Ti4CO5 (P-1), Hf substituting for Ti (next to 1 C and 5 O), 1 in 12 / PBEsol / DOS near EF (about ±0.4 eV): 0.372 states/eV per atom